First-principles data

We ran harmonic transition-state theory on rev-vdW-DF2 on loss of one H atom from adsorbed CH4 to the surface, forming CH3* and H*, on Al-terminated Al3Ti(110) (remark: this method missed its lab check on barriers) and found that its log10 k_fwd (s⁻¹) at 200 °C is -5.2, its log10 k_fwd (s⁻¹) at 300 °C is -2.4, its log10 k_fwd (s⁻¹) at 400 °C is -0.4, its log10 of the reverse rate constant in s⁻¹ at 300 °C, per site at unit coverages is 2.8 and its log10 of the reactive sticking probability at 300 °C is -14.0. When P21/c-phase Hf0.5Zr0.5O2 with 6.25% of cation sites Y, 3.12% of cation sites Ge and 1.56% of O sites vacant to compensate charge (0 GPa, Zr15Hf14Y2GeO63 quasirandom supercell, single configuration) is calculated with r²SCAN+rVV10, the effective CN of Y is 6.6, the average bond length of Y is 2.256 Å, the effective CN of Hf is 6.6, the average bond length of Hf is 2.122 Å, the effective CN of Zr is 6.6 and the average bond length of Zr is 2.138 Å. We ran HSE06 on r²SCAN+rVV10 geometries on defective SrHfO3 in the perovskite structure with 1 O vacancy and 2 Hf-site Y per 8 f.u. (lowest in energy of the configurations tested, no applied stress, space group Pm) (remark: not checked against measurements) and found that its calculated E_gap is 4.21 eV. When Pd on Hf's site in HfO2 in Pca21 is calculated with r²SCAN with HSE06 band edges (remark: less sure for a partly filled d or f shell; the host's gap may be too narrow), the transition level ε(2-/3-) measured from the VBM is 3.91 eV, the transition level ε(2-/3-) measured down from the CBM is 2.17 eV, the transition level ε(3-/4-) measured from the VBM is 4.26 eV and the transition level ε(3-/4-) measured down from the CBM is 1.82 eV. When the reaction O-H* + Si3H8 → O-SiH(SiH3)2* + H2 on amorphous SiO2 film surface with an areal OH density of 4.1/nm² (1.45 nm² supercell) is calculated with HSE06-D3(BJ)//r²SCAN+rVV10 (remark: r2SCAN+rVV10 missed its lab check on barriers; one patch of a glass that a learned potential made; the slab has a lower form), the energy barrier with respect to the adsorbed state is 1.78 eV and the transition-state energy relative to the separated reactants is 0.93 eV. When an isolated pair of neutral Al and Ti atoms (lowest electronic state found, head-on collision, by centre-of-mass energy) is calculated with scalar-relativistic Hartree-Fock (remark: not checked against measurements), the minimum interatomic separation R_min in a collision at 1000 eV is 0.429 Å and the minimum interatomic separation R_min in a collision at 3000 eV is 0.274 Å. When a Ga atom (with a share of the trapped electrons; neighbours O at 1.88, 1.90 and 1.98 Å; nearest metal Ga at 2.57 Å; 1.41 Å from the defect) at an O vacancy (charge 0; the missing O was bonded to 3 Ga; nearest metals Ga at 1.4 Å, Ga at 1.7 Å, Ga at 1.9 Å, Zn at 3.5 Å and Zn at 3.5 Å) in amorphous multicomponent oxide with In, Ga and Zn cations in a mole ratio of 1:3:2 is calculated with LAK on r²SCAN geometries (remark: such values missed their lab check; a learned potential made the glass), the ⁷¹Ga quadrupolar coupling constant C_Q is 23.6 MHz and the η (EFG) is 0.51. When an O atom (bonded to 1 Ga and 3 Zn at 1.82 to 2.09 Å) in low-density amorphous InGaZnO4 (5.24 g/cm³) (melt-quench model no. 4, without defects) is calculated with LAK on r²SCAN geometries (remark: such values missed their lab check; a learned potential made the glass), the ¹⁷O C_Q is -2.76 MHz. When the 11 O atoms (those within 4 Å of the defect) at interstitial H (charge -1; as H on metal; nearest metals Zn at 1.6 Å, Ga at 1.8 Å, In at 3.1 Å, Ga at 3.2 Å and Ga at 3.2 Å) in amorphous multicomponent oxide with In, Ga and Zn cations in a mole ratio of 1:2:1 is calculated with r2SCAN (remark: not checked against measurements; a learned potential made the glass; usually not the lowest form at this charge; without the cell's charged background, about 0.2 eV higher per unit of positive charge), the average initial-state O 1s BE shift vs. the same atoms in the defect-free cell is -0.10 eV. We ran PBE0-D3(BJ) on the gas-phase reaction MgCl(OSiMe3) → MgCl + OSiMe3 and found that its reactant Mg-O distance to the leaving group is 1.775 Å, its total bond order to the leaving ligand (Wiberg-Mayer analysis) is 0.29, its k_rel (relaxed force constant) of the bond undergoing dissociation is 351 N/m, its net Bader charge on the leaving group in the reactant is -0.87 e and its bond snapping energy (electronic, unrelaxed fragments) is 465 kJ/mol. When the reaction VBr⁺(g) → V(g) + Br⁺(g) is calculated with ωB97M-V//ωB97X-D3(BJ) (remark: not checked against measurements; includes a large, rough spin-orbit shift; a ground state's spin is unsure), the D(0 K) is 7.93 eV. We ran HSE06 on r²SCAN geometries on an O atom (bonded to 3 In; 2.90 Å from the defect) at interstitial H (charge +1; as a hydroxyl; nearest metals In at 2.6 Å, In at 2.7 Å, In at 2.8 Å, Ga at 2.8 Å and In at 3.0 Å) in amorphous In-Ga-Zn oxide (In:Ga:Zn = 3:1:1) (remark: such values missed their lab check; a learned potential made the glass) and found that its ¹⁷O C_Q is 5.87 MHz. When wurtzite GaN alloyed with Sc at 4.17% of the cation sites (0 GPa, Ga46Sc2N48 quasirandom supercell, single configuration) is calculated with r²SCAN+rVV10, the average volume per cation is 22.85 Å3, the c/a is 1.625 and the ū (cell-averaged internal parameter) is 0.3774. When the reaction Rh(CH2CHCH2)(CO)2* + O* → Rh(CO)2* + CH2CHCH2O* on Rh(111) is calculated with r²SCAN+rVV10//rev-vdW-DF2 (remark: this method puts whole depositions too far uphill; the slab's lower magnetic state isn't used), the ΔEr (each adsorbed species calculated separately) is 0.47 eV. When SiH3(NEt2) adsorbed on bare NiAl(110) (molecular adsorbate, areal density 1.08 nm⁻²) is calculated with r²SCAN+rVV10, the net atoms-in-molecules (Bader) charge on the adsorbate is -0.40 e and the ΔWF on adsorption is -1.27 eV. When oxygen vacancy in amorphous In–Zn–O (In:Zn = 5:1) (simulation cell of 174 atoms, sample ID 4) is calculated with r2SCAN (remark: a learned potential made the glass; not checked against measurements; corrected for the glass's own relaxation), the Em (long-range, from the deepest site), q = +2 is 1.28 eV. When the gas-phase ion-pair formation e⁻ + SO(OH) → SO⁺ + OH⁻ + e⁻ is calculated with B2GP-PLYP-D3(BJ)//ωB97X-D3(BJ) (remark: not checked against measurements), the thermochemical threshold Eth(0 K) is 11.36 eV. When Pca2₁ Hf0.75Zr0.25O2 with an uncompensated oxygen-vacancy concentration of 6.25% of the O sublattice (0 GPa, Hf24Zr8O60 quasirandom supercell, single configuration) is calculated with LDA (remark: not checked against measurements), the orientationally averaged static dielectric constant, clamped cell is 23.2, the ε∞ (mean) is 6.47, the static dielectric constant along the long a axis at fixed strain is 20.5, the b-axis static k value at fixed strain is 25.3 and the static k value along the polar c axis at fixed strain is 23.7. When an isolated pair of neutral Kr and Sr atoms (lowest electronic state found, spin-unrestricted) is calculated with scalar-relativistic MP2 (remark: unlike r2SCAN's), the Nα − Nβ at R = 0.3 Å is 0.00, the Nα − Nβ at R = 1 Å is 0.00 and the Nα − Nβ at R = 1.3 Å is 0.00. When a Ta dopant on a Zr site in m-ZrO2 (optimal growth conditions for doping, Ta at -0.09 eV and Zr at -2.66 eV on a chemical-potential scale where the pure elements are 0) is calculated with r²SCAN with HSE06 band edges + a polaron self-interaction correction (remark: not checked against measurements), the formation energy at the VBM for charge state 0 is 0.40 eV. We ran a collision-limit estimate on ωB97M(2)//PBE0-D3(BJ) on the gas-phase reaction SnH3(NMe2) → SnH3 + NMe2 (remark: not checked against measurements) and found that its upper-limit estimate of log10(k∞ / s⁻¹) at T = 200 °C is -9.9, its upper-limit estimate of log10(k∞ / s⁻¹) at T = 300 °C is -5.0 and its upper-limit estimate of log10(k∞ / s⁻¹) at T = 400 °C is -1.5. When interstitial O at the asymmetric 52.2° grain boundary (3 -4 0)/(2 -11 10) (Σ75) in bcc W (site ranked 83 of 117 from the most stable by a learned potential, 0.66 solute atoms per nm²) is calculated with r²SCAN + Landauer transport (remark: this method missed its lab check on pure metals' clean boundaries), the segregation-induced change in GB specific resistance is 0.041 fΩ m², the Sharvin-corrected specific resistance is 1.67 fΩ m², the average electron reflection coefficient, incident from the (3 -4 0) grain is 57.4 %, the average electron reflection coefficient, incident from the (2 -11 10) grain is 57.8 % and the Landauer conductance per unit area is 0.3457 ×10¹⁵ S/m². When a Si dangling bond (backed by two O and one Ge) near the interface of SiO2 on Ge(001) (1.1 Å into the amorphous SiO2 from interface 2, total charge 0, reaction: Si• + HF → Si-F + H) is calculated with HSE06 (remark: one path at one site in one model; the released atom ends up bonded, not free; not checked against measurements), the forward barrier height is 0.19 eV. We ran r2SCAN on interstitial Au in β-Si3N4 in P63/m (charge +1, atom: Au with 9 N at 2.37 to 2.86 Å and 3 Si at 2.74 Å, part of the defect) and found that its ground-state partial charge on gold from Bader analysis is 0.30 e. We ran RPBE//rev-vdW-DF2 on the reaction cyclo[CH(SiCl)CHCHCHCH]* → cyclo[CH(Si)CHCHCHCH]* + Cl* on Si-terminated Mo3Si(110) (remark: not checked against measurements) and found that its ΔEr (each adsorbed species calculated separately) is -0.04 eV. We ran r²SCAN+rVV10 on a short-circuited capacitor of tetragonal P4mm BaTiO3(001) with Ru-terminated RuAl(001) electrodes (17 cation layers, TiO2-terminated, CsCl-type RuAl strained to match the film, abrupt interfaces, single domain, layers numbered from the interface the polarization points away from) (remark: not checked against measurements; the electrode is strained by up to 5.9%) and found that its out-of-plane component of the cation–anion relative polar displacement for cation layer 13 is 0.11 Å, its out-of-plane component of the cation–anion relative polar displacement for cation layer 14 is 0.09 Å, its out-of-plane component of the cation–anion relative polar displacement for cation layer 15 is 0.10 Å, its out-of-plane component of the cation–anion relative polar displacement for cation layer 16 is 0.08 Å and its out-of-plane component of the cation–anion relative polar displacement for cation layer 17 is 0.11 Å. When the gas-phase dissociation Mo(CF3)Cl5⁻ → Mo(CF3)Cl4⁻ + Cl is calculated with ωB97M-V//ωB97X-D3(BJ) (remark: not checked against measurements; far from the other functionals), the D(0 K) is 1.62 eV. When the first transition state in the aqueous oxidation of the Si-H bond of Si(GeH3)(SiH3)(OH)-H (a cluster model of SiGe) by peracetic acid (3 further explicit waters, etchant at 1 mol/L, multistep oxidation; at this point: Si-O forms and 2 H transfers) is calculated with ωB97M-V/SMD//B3LYP-D4, the Wiberg bond order (WBO) of the silicon–hydrogen bond to the leaving group is 0.88, the q_IAO(central Si) is 0.74 e, the IAO partial charge of the leaving hydrogen atom is -0.17 e and the Wiberg bond index of the forming Si–O bond is 0.34. When gaseous MoO2I (name: iododioxomolybdenum) is calculated with PBE0-D3(BJ)//ωB97X-D3(BJ) (remark: not checked against measurements), the vertical ionization potential is 9.24 eV, the adiabatic ionization potential is 8.98 eV and the electron affinity (adiabatic) is 2.68 eV. When thermal ALD of Mo on Mo(110) using Mo(C6H6)(CO)3 and O2 (doses: 10 Pa for 2 s then 100 Pa for 10 s, with 5 s purges) is calculated with a mean-field microkinetic model on optB88-vdW//rev-vdW-DF2 (worse than guessing on published processes) (remark: this model missed its lab check; the model has no sink for the precursor's carbon, so any that stays limits growth; saturation is unsure, as dense layers rebuild the surface; unlimited, CVD-like growth from an endless supply of gas, with solid C favoured; the precursor alone deposits more if its residues can form a compound), the net Mo GPC at 400 °C is 37 atoms/nm². When H interstitial near the amorphous HfO2/amorphous InGa3Zn2O8 interface (3.4 Å from interface 2 in a-HfO2, bonded to 1 O for q = +1 and to 2 Hf for q = -1) is calculated with r2SCAN (remark: one site in one model; a metastable level in HSE06; the same calculation in HSE06 missed its lab check), the defect level (0/-1) above EV of a-InGa3Zn2O8 is 1.19 eV. We ran r²SCAN+rVV10 on wurtzite Al0.83Sc0.17N alloyed with La at 2.08% of the cation sites (unstressed, one Al39Sc8LaN48 SQS, +P to −P along the lowest unconstrained path located, 48 f.u. switched) and found that its volume per cation site at the transition state is 22.71 Å3, its c/a ratio at the saddle point is 1.595 and its calculated E_gap (at the transition state) is 3.51 eV.